DFT results

strontium disilicide (P-3m1) / r2SCAN+rVV10 / elongation of the equilibrium morphology 1.23 / equilibrium morphology flatness 1 / dominant facet family's share of the equilibrium crystal shape (ECS) area 25 % / average surface energy of the equilibrium crystal shape 0.787 J m-2 / E<sub>form</sub> (5 nm NP) -0.296 eV/atom / Wadell sphericity of the Wulff polyhedron 0.95
In<sub>2</sub>MgN<sub>2</sub> (R-3m) / r²SCAN / elongation of the equilibrium morphology 1.38 / equilibrium morphology flatness 1 / dominant facet family's share of the equilibrium crystal shape (ECS) area 97 % / average surface energy of the equilibrium crystal shape 0.92 J m-2 / E<sub>form</sub> (5 nm NP) -0.224 eV/atom / Wadell sphericity of the Wulff polyhedron 0.804
CrNb<sub>2</sub>Ti<sub>8</sub>Sb<sub>5</sub> (I422) / r²SCAN / elongation of the equilibrium morphology 1.02 / equilibrium morphology flatness 1 / dominant facet family's share of the equilibrium crystal shape (ECS) area 24 % / average surface energy of the equilibrium crystal shape 1.49 J m-2 / E<sub>form</sub> (5 nm NP) -0.239 eV/atom / Wadell sphericity of the Wulff polyhedron 0.97
hexagonal SnFe<sub>3</sub> / r²SCAN / elongation of the equilibrium morphology 1.32 / equilibrium morphology flatness 1 / dominant facet family's share of the equilibrium crystal shape (ECS) area 59 % / average surface energy of the equilibrium crystal shape 1.353 J m-2 / E<sub>form</sub> (5 nm NP) 0.220 eV/atom / Wadell sphericity of the Wulff polyhedron 0.92
HgCd3Se4 (P-4m2) / r2SCAN+rVV10 / elongation of the equilibrium morphology 1 / equilibrium morphology flatness 1.69 / dominant facet family's share of the equilibrium crystal shape (ECS) area 38 % / average surface energy of the equilibrium crystal shape 0.363 J m-2 / E<sub>form</sub> (5 nm NP) -0.509 eV/atom / Wadell sphericity of the Wulff polyhedron 0.85
YSc2S4 (Cmcm) / r²SCAN / elongation of the equilibrium morphology 1.04 / equilibrium morphology flatness 1.06 / dominant facet family's share of the equilibrium crystal shape (ECS) area 41 % / average surface energy of the equilibrium crystal shape 0.72 J m-2 / E<sub>form</sub> (5 nm NP) -2.144 eV/atom / Wadell sphericity of the Wulff polyhedron 0.89
Ga<sub>6</sub>Fe<sub>6</sub>Y (Immm) / r²SCAN / elongation of the equilibrium morphology 1.022 / equilibrium morphology flatness 1 / dominant facet family's share of the equilibrium crystal shape (ECS) area 23 % / average surface energy of the equilibrium crystal shape 1.72 J m-2 / E<sub>form</sub> (5 nm NP) -0.084 eV/atom / Wadell sphericity of the Wulff polyhedron 0.95
Ti2PdCu2 (P4/nmm) / r²SCAN / elongation of the equilibrium morphology 1.07 / equilibrium morphology flatness 1 / dominant facet family's share of the equilibrium crystal shape (ECS) area 31.6 % / average surface energy of the equilibrium crystal shape 2.04 J m-2 / E<sub>form</sub> (5 nm NP) -0.088 eV/atom / Wadell sphericity of the Wulff polyhedron 0.95
Zr<sub>2</sub>Se (P6<sub>3</sub>/mmc) / r²SCAN / elongation of the equilibrium morphology 1 / equilibrium morphology flatness 1.09 / dominant facet family's share of the equilibrium crystal shape (ECS) area 23 % / average surface energy of the equilibrium crystal shape 1.491 J m-2 / E<sub>form</sub> (5 nm NP) -0.761 eV/atom / Wadell sphericity of the Wulff polyhedron 0.96
K<sub>2</sub>SiAs<sub>2</sub> (Ibam) / r2SCAN+rVV10 / elongation of the equilibrium morphology 1.58 / equilibrium morphology flatness 1.16 / dominant facet family's share of the equilibrium crystal shape (ECS) area 31 % / average surface energy of the equilibrium crystal shape 0.374 J m-2 / E<sub>form</sub> (5 nm NP) -0.492 eV/atom / Wadell sphericity of the Wulff polyhedron 0.89
Ca3La3Ge4 (Amm2) / r²SCAN / elongation of the equilibrium morphology 1.05 / equilibrium morphology flatness 1.065 / average surface energy of the equilibrium crystal shape 0.97 J m-2 / E<sub>form</sub> (5 nm NP) -0.628 eV/atom / Wadell sphericity of the Wulff polyhedron 0.96
GaNi<sub>2</sub>Gd (Pmma) / r2SCAN+rVV10 / elongation of the equilibrium morphology 1.11 / equilibrium morphology flatness 1.49 / dominant facet family's share of the equilibrium crystal shape (ECS) area 35 % / average surface energy of the equilibrium crystal shape 1.624 J m-2 / E<sub>form</sub> (5 nm NP) -0.315 eV/atom / Wadell sphericity of the Wulff polyhedron 0.91
BiSc<sub>3</sub>O (Pm-3m) / r2SCAN+rVV10 / elongation of the equilibrium morphology 1 / equilibrium morphology flatness 1 / dominant facet family's share of the equilibrium crystal shape (ECS) area 36 % / average surface energy of the equilibrium crystal shape 0.83 J m-2 / E<sub>form</sub> (5 nm NP) -1.360 eV/atom / Wadell sphericity of the Wulff polyhedron 0.96
ScTi3N4 (Cmmm) / r²SCAN / elongation of the equilibrium morphology 1 / equilibrium morphology flatness 1 / average surface energy of the equilibrium crystal shape 1.455 J m-2 / E<sub>form</sub> (5 nm NP) -1.859 eV/atom / Wadell sphericity of the Wulff polyhedron 0.81
InAuLi<sub>6</sub> (R-3m) / r2SCAN+rVV10 / elongation of the equilibrium morphology 1.08 / equilibrium morphology flatness 1 / average surface energy of the equilibrium crystal shape 0.684 J m-2 / E<sub>form</sub> (5 nm NP) -0.213 eV/atom / Wadell sphericity of the Wulff polyhedron 0.95
Y4C7 (P21/c) / r²SCAN / elongation of the equilibrium morphology 1.68 / equilibrium morphology flatness 1.131 / dominant facet family's share of the equilibrium crystal shape (ECS) area 32 % / average surface energy of the equilibrium crystal shape 1.24 J m-2 / E<sub>form</sub> (5 nm NP) -0.293 eV/atom / Wadell sphericity of the Wulff polyhedron 0.87
magnesia / r²SCAN / elongation of the equilibrium morphology 1 / equilibrium morphology flatness 1 / dominant facet family's share of the equilibrium crystal shape (ECS) area 100 % / average surface energy of the equilibrium crystal shape 1.11 J m-2 / E<sub>form</sub> (5 nm NP) -2.906 eV/atom / Wadell sphericity of the Wulff polyhedron 0.806; vs measured: mean surface energy 1 J/m² (298 K)
Fe<sub>5</sub>Si<sub>2</sub>B (I4/mcm) / r²SCAN / elongation of the equilibrium morphology 1 / equilibrium morphology flatness 1.2 / average surface energy of the equilibrium crystal shape 2.03 J m-2 / E<sub>form</sub> (5 nm NP) -0.056 eV/atom / Wadell sphericity of the Wulff polyhedron 0.96
Pt<sub>13</sub>Eu<sub>3</sub>B<sub>2</sub> (P6/mmm) / r2SCAN+rVV10 / elongation of the equilibrium morphology 1.06 / equilibrium morphology flatness 1 / average surface energy of the equilibrium crystal shape 1.914 J m-2 / E<sub>form</sub> (5 nm NP) -0.452 eV/atom / Wadell sphericity of the Wulff polyhedron 0.97
Ba3(AsO4)2 (R-3m) / r2SCAN+rVV10 / elongation of the equilibrium morphology 1 / equilibrium morphology flatness 1.22 / dominant facet family's share of the equilibrium crystal shape (ECS) area 28 % / average surface energy of the equilibrium crystal shape 0.82 J m-2 / E<sub>form</sub> (5 nm NP) -2.489 eV/atom / Wadell sphericity of the Wulff polyhedron 0.946
Al<sub>2</sub>Sr<sub>3</sub>As<sub>4</sub> (C2/c) / r2SCAN+rVV10 / elongation of the equilibrium morphology 1.05 / equilibrium morphology flatness 1.13 / dominant facet family's share of the equilibrium crystal shape (ECS) area 21 % / average surface energy of the equilibrium crystal shape 0.77 J m-2 / E<sub>form</sub> (5 nm NP) -1.002 eV/atom / Wadell sphericity of the Wulff polyhedron 0.92
Ba4Ge2O (P21/m) / r2SCAN+rVV10 / elongation of the equilibrium morphology 1.169 / equilibrium morphology flatness 1.39 / dominant facet family's share of the equilibrium crystal shape (ECS) area 19 % / average surface energy of the equilibrium crystal shape 0.49 J m-2 / E<sub>form</sub> (5 nm NP) -1.074 eV/atom / Wadell sphericity of the Wulff polyhedron 0.93
Co<sub>2</sub>Fe<sub>5</sub> (R-3m) / r²SCAN / elongation of the equilibrium morphology 1.018 / equilibrium morphology flatness 1 / average surface energy of the equilibrium crystal shape 2.76 J m-2 / E<sub>form</sub> (5 nm NP) 0.100 eV/atom / Wadell sphericity of the Wulff polyhedron 0.97
GaMg<sub>2</sub>CuTe<sub>4</sub> (I-42m) / r2SCAN+rVV10 / elongation of the equilibrium morphology 1.06 / equilibrium morphology flatness 1 / dominant facet family's share of the equilibrium crystal shape (ECS) area 58 % / average surface energy of the equilibrium crystal shape 0.47 J m-2 / E<sub>form</sub> (5 nm NP) -0.517 eV/atom / Wadell sphericity of the Wulff polyhedron 0.92